According to PBEsol on HSE06 geometries, F_O–V_Si in sinoite (disilicon dinitride oxide) (charge -1, spin 1, about C1 symmetry, nucleus: Si with 1 O at 1.62 Å and 3 N at 1.68 to 1.74 Å, 1.68 Å from the atom with the most spin) has a Voronoi spin population of the atom of 0.007 electrons.
At the DFT-r2SCAN level, h-BN-like GaN with 50% Sc substitution on the cation sublattice, layers constrained to be planar (clamped to the wurtzite phase's (0001) plane at 0% biaxial strain, one quasi-random Ga24Sc24N48 cell) (remark: the same calculation in HSE06 missed its lab check) shows a computed bandgap (counting any defect levels) of 1.81 eV.
At the r²SCAN+rVV10 level, the band of the twist of GeH2 bonded to two Ge (mixed with the wag of GeH2 bonded to two Ge; 2 modes per cell) at the reacting site before the step H* + H* → H2(g) (with both atoms from the first of two neighbouring top atoms that aren't dimerised (GeH-H and GeH-H); each site atom also has an outer H) on hydrogen-terminated Ge(001) 2×1 surface (2.6 nm² cell) shows an ω_harm (intensity-weighted mean) of 561 cm-1 and a harmonic frequency with H replaced by D of 398 cm-1.
At the r²SCAN molecular dynamics level, the recoil ejection of Cl from the surface of Si(111) surface capped with one H per outermost atom and then modified by adding HCl at an areal density of 1.7 nm⁻² (kick along the outward normal to the Cl atom, which has 1 Cl-Si bond to the surface and lies 0.26 Å below the highest atom, 1.15 nm² cell at 0 K, one trajectory after a recoil of 4.911 eV) shows an increase in potential energy at t = 10.28 fs of 0.94 eV, an increase in potential energy at t = 22.83 fs of 2.12 eV, an increase in potential energy at t = 38.23 fs of 3.10 eV, an increase in potential energy at t = 55.83 fs of 3.77 eV and an increase in potential energy at t = 80.03 fs of 4.11 eV.
According to DFT-HSE06, ZrO₂:Al,Sc (P21/c monoclinic), Al on 3.12% and Sc on 3.12% of cation sites, compensating vacancies on 1.56% of O sites (stress-free, one quasi-random Zr30AlScO63 cell) (remark: not checked against measurements) has a ⟨ε∞⟩ of 4.45.
At the DFT-HSE06 level, Li on Mg's site in MgAl2O4 spinel (space group Fd-3m) (remark: a lower state may be missing; the host's gap may be too narrow; not checked against measurements) shows a trap level Et − Ev (0/−1) of 0.95 eV and a trap depth Ec − Et (0/−1) of 6.23 eV.
At the r²SCAN+rVV10 level, AlMe2(OiPr) adsorbed on Ru(0001), with a full layer of H in fcc hollows (coverage 0.99 per nm², intact) (remark: at best metastable, as a reacted form is lower in r2SCAN+rVV10) shows a surface distortion energy of 0.02 eV, an E(adsorbate in adsorbed geometry) − E(relaxed free adsorbate) of 0.12 eV, an interaction energy of adsorbate and substrate frozen in their adsorbed geometries of -0.94 eV and a dispersion component of the adsorption energy from the nonlocal correlation functional of -0.62 eV.
At the LC-ωPBE-D3(BJ)/SMD//B3LYP-D4 level, water-induced Ge–Si bond scission in aqueous GeH(OH)₂-SiH₃ (a molecular model of SiGe) (3 further explicit waters, in pure water, direct path with no adduct) (remark: this method missed its lab check; in ωB97M-V/SMD it lies below a neighboring minimum, so is no barrier from that side) shows a Gibbs free energy change from the isolated reactants to the second transition state (involving 2 H transfers) at 25 °C of 163.1 kJ/mol.
According to PBEsol ΔSCF on r²SCAN+rVV10 geometries, an Al atom (bonded to O and 2 C, and to O of the surface) of intact adsorbed AlMe2(OiPr) on α-quartz SiO2(0001) with 9.7 geminal silanols per nm² (coverage 0.70 per nm²) (remark: its lab check passed, but had no case like this; its calibration, in a metal, may not carry over) has an Al 2p3/2 core-electron binding energy (CEBE) from the adsorbate-free substrate's vacuum level on a scale anchored to one measured line of 78.42 eV.
At the PBEsol ΔSCF on r²SCAN+rVV10 geometries level, a C atom (in C5H5; bonded to H and 2 C, and to Si of the surface) of reacted MgCp2 (split into C5H5Mg (on Ni) and C5H5 (on Ni and Si)) on clean NiSi(010) slab (Miller indices referred to the Pnma cell with b shortest) (coverage 0.89 per nm²) (remark: its lab check passed, but had no case like this; the thin slab distorts; the surface is metastable, as it has a lower form; other products may be lower) shows a C 1s binding energy (referenced to the Fermi level, calibrated to one measured line) of 284.43 eV.
At the r²SCAN+rVV10 level, wz-Al₀.₆₇Sc₀.₃₃N with a cation-site La concentration of 8.33% ((0001) film at -3% biaxial strain, one quasi-random Al28Sc16La4N48 cell) shows a mean Born effective charge of aluminum at right angles to the c axis of 2.65 e, a mean Born dynamical charge of Al along [0001] or [001] (c axis) of 2.73 e, a mean Born effective charge of scandium at right angles to the c axis of 3.11 e, a mean Born dynamical charge of Sc along [0001] or [001] (c axis) of 3.26 e, a mean Born effective charge of lanthanum at right angles to the c axis of 3.86 e and a mean Born dynamical charge of La along [0001] or [001] (c axis) of 3.92 e.
At the DFT-r2SCAN level, a Zn atom (neighbours O at 1.96, 1.97, 1.99 and 2.03 Å; nearest metal Zn at 2.63 Å; 2.59 Å from the defect) at interstitial H (charge +1; as a hydroxyl; nearest metals Zn at 2.4 Å, Zn at 2.6 Å, Zn at 2.6 Å, Zn at 2.6 Å and Zn at 2.7 Å) in amorphous Ga-Zn oxide (Ga:Zn = 1:5) (remark: such values missed their lab check; a learned potential made the glass) shows a ⁶⁷Zn quadrupole coupling constant (C_Q) of 14.1 MHz and a η (EFG) of 0.15.